Simulation summary

Sr₂PtSe (R3̄m) by PET-MAD-S 1.6+D3(BJ) (machine-learned potential) → min. optical phonon freq. at Γ (imag. as negative) 80.54 1/cm
Ti₂CoAl₃ (R3̄m), at 4 GPa by HSE06 hybrid DFT → min. optical phonon freq. at Γ (imag. as negative) 119.7 1/cm
4Hb-TaS₂, -0.5% biaxial strain in the (0001) plane by HSE06+D3(BJ) → min. optical phonon freq. at Γ (imag. as negative) 26.23 1/cm
ZrTi2Ru (P4/mmm) by PET-OMat-S (machine-learned potential) → min. optical phonon freq. at Γ (imag. as negative) 134.8 1/cm
NaLi₂SbBr₆ (R3̄) by r2SCAN+D3(BJ)-ATM → min. optical phonon freq. at Γ (imag. as negative) 51.67 1/cm, average high-frequency dielectric constant 3.763, static refractive index n(0) averaged over directions 1.940, birefringence (ne − no) -0.178
HfZr₂N (Immm) by HSE06 hybrid DFT → min. optical phonon freq. at Γ (imag. as negative) 121.2 1/cm
Co2AlGe2 (P-3m1), +1% biaxial strain in the (0001) plane by PET-OMat-S (machine-learned potential) → min. optical phonon freq. at Γ (imag. as negative) 135.7 1/cm
Hf2TiSe6 (R-3), +3% biaxial strain in the (0001) plane, other dimensions held by rVV10 → min. optical phonon freq. at Γ (imag. as negative) 20.12 1/cm
Cd₅S₄Se (Cm) by PET-OMat-S (machine-learned potential) → min. optical phonon freq. at Γ (imag. as negative) 41.44 1/cm
Ba2CaCdC4O12 (Pm) by r2SCAN meta-GGA → min. optical phonon freq. at Γ (imag. as negative) 57.25 1/cm, average high-frequency dielectric constant 2.835, static refractive index n(0) averaged over directions 1.684
AgNCO (Cmcm) by PBEsol+D3(BJ) (remark: doubtful: it relaxed to a cell whose proportions differ from the given one's by over 8%) → min. optical phonon freq. at Γ (imag. as negative) 26.35 1/cm
Ni2CuGa (P4/mmm), +4.5% shear strain between [110] and [001] by PET-OMat-S (machine-learned potential) → min. optical phonon freq. at Γ (imag. as negative) 148.8 1/cm
GaAl5SbAs5 (P3m1) by SevenNet-0 (machine-learned potential) → min. optical phonon freq. at Γ (imag. as negative) 35.18 1/cm
Heusler ZrPd2Al (Fm-3m), +2% biaxial strain in the (001) plane by DFT (PBEsol) → min. optical phonon freq. at Γ (imag. as negative) 61.96 1/cm
InGaS₃ (Cmc2₁), -1% uniaxial strain along [100] by r2SCAN+D3(BJ) → min. optical phonon freq. at Γ (imag. as negative) 42.55 1/cm
LaCr₂Si₂C (P4/mmm), -0.5% uniaxial strain along [001] by DFT (PBEsol) → min. optical phonon freq. at Γ (imag. as negative) 165.5 1/cm
GePb₂Te₃ (P3̄m1), at 4 GPa by DFT (PBEsol) → min. optical phonon freq. at Γ (imag. as negative) 58.49 1/cm
scheelite ZrGeO₄, +1.5% biaxial strain in the (001) plane, other dimensions held by PET-MAD-S 1.6 (machine-learned potential) → min. optical phonon freq. at Γ (imag. as negative) 163.5 1/cm
Ag₂SnPbBr₆ (Cm), -1% biaxial strain in the (001) plane by DFT (PBEsol) → min. optical phonon freq. at Γ (imag. as negative) 15.65 1/cm, average high-frequency dielectric constant 4.788, static refractive index n(0) averaged over directions 2.188
LiVTe₂ (P6₃/mmc), on the lattice of LiNbTe2 by r2SCAN meta-GGA → min. optical phonon freq. at Γ (imag. as negative) 31.69 1/cm
Zn₅S₂Se₂Te (I4̄m2) by PET-OMat-S (machine-learned potential) → min. optical phonon freq. at Γ (imag. as negative) 47.17 1/cm, directionally averaged lattice thermal conductivity κL at 300 K 8.281 W/m-K, lattice thermal conductivity perpendicular to the c axis at 300 K 9.749 W/m-K, orientation-averaged phonon thermal conductivity at 300 K for isotopically pure material 8.565 W/m-K
Ag₂CaSnCl₆ (R3), on the lattice of Ag2PbSnCl6 by r2SCAN meta-GGA → min. optical phonon freq. at Γ (imag. as negative) 24.60 1/cm, average high-frequency dielectric constant 3.543, static refractive index n(0) averaged over directions 1.882, birefringence (ne − no) -0.067
FeB-type MnB (Pnma), +1% biaxial strain in the (100) plane by DFT (PBEsol) → min. optical phonon freq. at Γ (imag. as negative) 238.6 1/cm
stannite-type Cu₂ZnSnSe₄, -1.6% uniaxial strain along [110] by PET-OMAD-S (machine-learned potential) → min. optical phonon freq. at Γ (imag. as negative) 58.32 1/cm
Cd5Se3Te2 (Imm2), +1.6% biaxial strain in the (010) plane by r2SCAN meta-GGA → min. optical phonon freq. at Γ (imag. as negative) 30.16 1/cm
BeAl₂Te₃Se (P1) by DFT (PBEsol) → min. optical phonon freq. at Γ (imag. as negative) 72.73 1/cm, average high-frequency dielectric constant 8.003, static refractive index n(0) averaged over directions 2.829
Ba₂InPO₆ (Fm3̄m), +2.25% biaxial strain in the (001) plane, other dimensions held by PET-OMat-S (machine-learned potential) → min. optical phonon freq. at Γ (imag. as negative) 99.37 1/cm
SrMgAg₂Zn₂ (P3̄m1) by HISS → min. optical phonon freq. at Γ (imag. as negative) 62.25 1/cm
Nb2Pd (Fmmm), -1% biaxial strain in the (100) plane by HSE06 hybrid DFT → min. optical phonon freq. at Γ (imag. as negative) 92.42 1/cm
trigonal Se, +1% uniaxial strain along [0001] by r2SCAN+D3(BJ) → min. optical phonon freq. at Γ (imag. as negative) 106.9 1/cm, directionally averaged lattice thermal conductivity κL at 300 K 2.321 W/m-K, lattice thermal conductivity perpendicular to the c axis at 300 K 0.940 W/m-K, κL,c(300 K) 5.084 W/m-K, orientation-averaged phonon thermal conductivity at 300 K for isotopically pure material 2.367 W/m-K; vs observed: unstrained Se (P3121): thermal conductivity = 2 W/(m K) (298 K); unstrained Se (gray, P3121): thermal conductivity = 1.31 W/(m K) (in the basal plane, 300 K), thermal conductivity = 4.52 W/(m K) (along c, 300 K)
Cd₂HgZnSe₃S (Pmm2) by Stillinger-Weber (force field) → min. optical phonon freq. at Γ (imag. as negative) 63.18 1/cm
HgMg₄SSe₄ (R3m) by DFT (PBEsol) → min. optical phonon freq. at Γ (imag. as negative) 21.61 1/cm